We ran r2SCAN+rVV10 on Zn/Zr co-substituted GaN in the layered hexagonal phase, kept flat, with cation-site fractions of 25% and 25%, respectively (zero pressure, one Ga24Zn12Zr12N48 SQS) and found that its effective coordination of N atoms is 3.9 and its average bond distance of N to its bonded neighbors is 2.026 Å.
When the recoil ejection of F from the surface of F-terminated Si(100)-(2×1) (one F per dimer atom) (kick 50° from the outward normal at a random open azimuth to the F atom, which has 1 F-Si bond to the surface and is outermost, 1.18 nm² cell at 0 K) is calculated with r2SCAN molecular dynamics (remark: this method missed its lab check on differences between elements' cohesive energies; from the kinematics of one elastic head-on hit from behind, so not a sputtering threshold), the lowest helium-ion bombardment energy capable of producing the threshold recoil is 15.2 eV, the lowest neon-ion bombardment energy capable of producing the threshold recoil is 8.76 eV, the lowest argon-ion bombardment energy capable of producing the threshold recoil is 10.0 eV, the lowest krypton-ion bombardment energy capable of producing the threshold recoil is 14.5 eV, the lowest xenon-ion bombardment energy capable of producing the threshold recoil is 19.8 eV and the electron beam energy at the knock-on threshold is 70.8 keV.
When Au_{Ni} in β-NiAl is calculated with DFT (PBEsol) (remark: not checked against measurements), the change in defect formation energy at -1.5% volumetric strain under hydrostatic deformation is 142 meV, the change in defect formation energy at +1.5% volumetric strain under hydrostatic deformation is -136 meV, the formation energy relative to the unstrained crystal at -2% biaxial strain in the (001) plane is 132 meV, the formation energy relative to the unstrained crystal at +2% biaxial strain in the (001) plane is -126 meV, the ΔE_f at -1% strain under uniaxial stress along [100] is 19 meV and the ΔE_f at +1% strain under uniaxial stress along [100] is -20 meV.
We ran HSE06 on r2SCAN geometries on an O atom (bonded to 1 In and 3 Zn; 3.61 Å from the defect) (the higher in coupling of 2 such) at an O vacancy holding two H (charge +2; as one H on metal and a hydroxyl; the missing O was bonded to 1 In and 3 Zn; nearest metals Zn at 2.0 Å, Zn at 2.3 Å, Zn at 2.4 Å, In at 2.4 Å and Zn at 3.2 Å) in amorphous In-Zn mixed oxide with a molar In-to-Zn ratio of 1:3 (remark: such values missed their lab check; a learned potential made the glass; the sign means little, as η is near 1) and found that its oxygen-17 quadrupolar coupling C_Q is 1.19 MHz.
When a neutral Ti atom interacting with a neutral Cu atom in vacuum (lowest state found, E(AB) − E(A) − E(B)) is calculated with scalar-relativistic CCSD(T) (remark: not checked against measurements; less sure, as one determinant describes the pair poorly), the pair interaction energy at an interatomic distance of 1.2 Å is 28.19 eV, the pair interaction energy at an interatomic distance of 1.3 Å is 17.54 eV, the pair interaction energy at an interatomic distance of 1.4 Å is 10.96 eV, the pair interaction energy at an interatomic distance of 1.5 Å is 6.846 eV, the pair interaction energy at an interatomic distance of 1.6 Å is 4.224 eV and the pair interaction energy at an interatomic distance of 2 Å is -0.399 eV.
When Mo(C6H6)2 adsorbed on bare TiSi2(001) in the C54 phase (surface cell area 1.57 nm²) is calculated with transition-state theory on optB88-vdW//r2SCAN+rVV10 (remark: not checked against measurements; a lower, reacted state exists; a structure isn't fully relaxed; the slab has a lower form), the Arrhenius activation energy of molecular desorption at 250 °C is 0.86 eV, the log10[k_des,mol (s⁻¹)] at 150 °C is 5.8, the log10[k_des,mol (s⁻¹)] at 250 °C is 7.8, the log10[k_des,mol (s⁻¹)] at 350 °C is 9.1 and the log10[k_des,mol (s⁻¹)] at 450 °C is 10.0.
When the gas-phase reaction Zn(acac)2(PMe3) → Zn(acac)2 + PMe3 (acac: acetylacetonato) is calculated with r2SCAN-D4//PBE0-D3(BJ) (remark: not checked against measurements), the BDE at 298 K is 45.3 kJ mol⁻¹.
When a neutral Co atom interacting with a neutral Ba atom in vacuum (head-on impact, CM-frame energies, lowest electronic state obtained) is calculated with scalar-relativistic CCSD(T) (remark: not checked against measurements; less sure, as one determinant describes the pair poorly), the classical turning point at 1 eV is 1.915 Å.